Simulation summary

At the GGA-PBEsol level, triclinic CaC2 (space group P-1) shows a static dielectric constant ε_0 of 9.8.

At the GGA-PBEsol level, tetragonal Ce2Pt4ZnAl3 (space group P-4m2) shows a mean atomic volume of 18.3 Å³/atom.

According to GGA-PBEsol, orthorhombic Cu2In3Bi (space group Fmm2) has a theoretical energy band gap of 0.00 eV.

According to r²SCAN, MgZn3SeTe3 (space group Amm2) has a mean atomic volume of 28.3 Å³/atom.

At the SCAN+rVV10 level, CoFe3Ni4 (space group P4/mmm) shows a magnetic moment of 1.65 Bohr magnetons per atom.

At the rev-vdW-DF2 level, trigonal ZrVS2Se2 (space group P-3m1) (ε_biax = -2% in the (0001) plane) shows a DOS spin polarization near E_F of 16.67 %, a largest atomic spin magnetic moment of 0.885 μB, a strain energy per atom of 7.213 meV per atom and an average in-plane stress (σ_xx + σ_yy)/2 (tensile > 0) of -2.619 GPa.

According to GGA-PBEsol, orthorhombic Ti3TaMn4 (space group Fmmm) has a mean atomic volume of 13.0 Å³/atom.

According to r²SCAN, tetragonal LaIrPdSb2 (space group P4/nmm) (-3% [001] uniaxial strain) has an electronic DOS in a window of about ±0.2 eV centered on the Fermi energy of 0.404 states/eV per atom, a strain energy per atom of 6.159 meV per atom and a tension-positive uniaxial stress of -2.549 GPa.

At the GGA-PBEsol level, SnGe2SiS8 (space group P-4) (on the lattice of SnGe2SiSe8) shows a strong-absorption onset (α = 10 μm⁻¹) of 2.494 eV, a R at 589 nm of 24.04 %, a n(589 nm) of 2.924, a 589 nm extinction coefficient of 0.001, a n(193 nm) of 1.789 and a 193 nm extinction coefficient of 1.831.

At the SevenNet-0 (machine-learned potential) level, cubic Nb6NiGa (space group Pm-3) (remark: without LO-TO splitting) shows a highest phonon wavenumber at q = 0 (without LO–TO splitting) of 202 cm-1.

At the r²SCAN+rVV10 level, tetragonal NbRu5CuAl5 (space group I-4m2) shows a heat of formation of -0.67 eV per atom.

According to r²SCAN, triclinic C12H8Br2AgN4 (space group P-1) (remark: doubtful: it includes the strain energy of another functional's geometry) has a heat of formation of 0.01 eV per atom.